Simulation summary

At the r2SCAN+rVV10 level, ferroelectric orthorhombic (Pca2_1) ZrO2 with 1.56% uncompensated oxygen vacancies (per O site) ((001) film at +2% biaxial strain, Zr32O63 cell, lowest unconstrained path found for polarization reversal in 32 formula units) shows a volume per cation site at the transition state of 35.06 Å^3 and a calculated bandgap energy (at the transition state) of 1.61 eV.
According to r2SCAN+rVV10, Y,Nb-codoped polar orthorhombic HfO2 (Pca2₁) with 6.25% Y and 6.25% Nb on the cation sites ((001) film at 0% biaxial strain, one quasi-random Hf28Y2Nb2O64 cell, uniform polarization reversal with the polar and spacer layers swapping roles) has a volume per cation site at the transition state of 33.37 Å^3 and a calculated bandgap energy (at the transition state) of 3.73 eV.
According to r2SCAN+rVV10, wurtzite AlN co-doped with Zn (8.33% of cation sites) and Zr (8.33% of cation sites) ((0001) film at +1% biaxial strain, one quasi-random Al40Zn4Zr4N48 cell, lowest unconstrained path found for polarization reversal in 48 formula units) has a volume per cation site at the transition state of 22.17 Å^3, a c/a ratio at the transition state of 1.568 and a calculated bandgap energy (at the transition state) of 2.18 eV.
According to r2SCAN+rVV10, polar orthorhombic (Pca21) ZrO2 with C on 1.56% of the anion sites and compensating vacancies on 1.56% of the O sites (stress-free, Zr32CO62 cell) has a unit-cell volume per cation site of 34.05 Å^3 and a d_polar, anion average, referenced to fluorite sites of 0.247 angstrom.
At the r2SCAN+rVV10 level, wz-Zn0.67Mg0.33O alloyed with Se at an anion fraction of 4.17% (stress-free, one quasi-random Zn32Mg16O46Se2 cell) shows a unit-cell volume per cation site of 24.07 Å^3, an axial ratio c/a of 1.592 and a mean u parameter of 0.3834.
At the r2SCAN+rVV10 level, antipolar orthorhombic (Pbca) Hf0.5Zr0.5O2 co-doped with 3.12 cat.% Ba and 6.25 cat.% Ta (stress-free, one quasi-random Zr15Hf14Ta2BaO64 cell) shows a unit-cell volume per cation site of 33.58 Å^3.
At the r2SCAN+rVV10 level, antipolar orthorhombic (Pbca) HfO2 with N on 3.12% of the anion sites and H on 3.12% of the anion sites (stress-free, Hf32O60N2H2 cell) shows a unit-cell volume per cation site of 32.96 Å^3.
According to r2SCAN+rVV10, tetragonal P42/nmc Hf0.5Zr0.5O2 co-doped with Gd on 12.5% of cation sites and F on 6.25% of anion sites (stress-free, one quasi-random Hf14Zr14Gd4O60F4 cell) has a unit-cell volume per cation site of 34.20 Å^3.
At the r2SCAN+rVV10 level, orthorhombic Pca2_1 HfO2:Sr (3.12% of cation sites) with compensating vacancies on 1.56% and additional uncompensated vacancies on 1.56% of the O sites (stress-free, one quasi-random Hf31SrO62 cell, uniform polarization reversal with the polar and spacer layers swapping roles) (remark: another path to the same state is lower) shows a volume per cation site at the transition state of 35.23 Å^3 and a calculated bandgap energy (at the transition state) of 1.80 eV.
At the r2SCAN+rVV10 level, polar orthorhombic (Pca21) Hf0.5Zr0.5O2 with Sr on 6.25% of the cation sites and compensating vacancies on 3.12% of the O sites ((001) film at 0% biaxial strain, one quasi-random Hf15Zr15Sr2O62 cell, lowest unconstrained path found for polarization reversal in 32 formula units) shows a volume per cation site at the transition state of 33.86 Å^3 and a calculated bandgap energy (at the transition state) of 4.24 eV.
According to r2SCAN+rVV10, polar orthorhombic (Pca21) Hf0.5Zr0.5O2 with Be on 3.12% of the cation sites and compensating vacancies on 1.56% of the O sites ((001) film at 0% biaxial strain, one quasi-random Zr16Hf15BeO63 cell, lowest unconstrained path found for polarization reversal in 32 formula units) has a volume per cation site at the transition state of 33.56 Å^3 and a calculated bandgap energy (at the transition state) of 4.40 eV.
At the r2SCAN+rVV10 level, polar orthorhombic (Pca21) Hf0.5Zr0.5O2 with Y on 3.12% of the cation sites and F on 1.56% of the anion sites (stress-free, one quasi-random Zr16Hf15YO63F cell, uniform polarization reversal with the polar and spacer layers swapping roles) (remark: another path to the same state is lower) shows a volume per cation site at the transition state of 35.96 Å^3 and a calculated bandgap energy (at the transition state) of 5.11 eV.
At the r2SCAN+rVV10 level, Al,Mo-codoped polar orthorhombic HfO2 (Pca2₁) with 6.25% Al and 3.12% Mo on the cation sites (stress-free, one quasi-random Hf29Al2MoO64 cell, uniform polarization reversal with the polar and spacer layers swapping roles) shows a volume per cation site at the transition state of 34.57 Å^3 and a calculated bandgap energy (at the transition state) of 2.43 eV.
According to r2SCAN+rVV10, polar orthorhombic (Pca21) HfO2 with Y on 6.25% of the cation sites and H on 3.12% of the anion sites (stress-free, one quasi-random Hf30Y2O62H2 cell, lowest unconstrained path found for polarization reversal in 32 formula units) has a volume per cation site at the transition state of 33.13 Å^3 and a calculated bandgap energy (at the transition state) of 4.80 eV.
According to r2SCAN+rVV10, t-phase Hf0.75Zr0.25O2 (P42/nmc) with 6.25% Ba (cation-site basis) and 3.12% compensating O vacancies (O-site basis) (stress-free, one quasi-random Hf23Zr7Ba2O62 cell) (remark: the tetragonal cell is distorted, and is tetragonal only on average) has a unit-cell volume per cation site of 34.01 Å^3.
According to r2SCAN+rVV10, polar orthorhombic (Pca21) HfO2 with La on 3.12% of the cation sites and H on 1.56% of the anion sites (stress-free, one quasi-random Hf31LaO63H cell, lowest unconstrained path found for polarization reversal in 32 formula units) has a volume per cation site at the transition state of 33.17 Å^3 and a calculated bandgap energy (at the transition state) of 4.70 eV.